First-principles data

formula & space group & case & method & E$_{strain}$ [meV/atom] & uniaxial tensile stress (negative in compression) [GPa] \\
\hline
Ga4TeSe2S & R3m & -1.5% uniaxial strain along [11-20] & PET-MAD-S 1.6+D3(BJ) (machine-learned potential) & 1.487 & -1.318 \\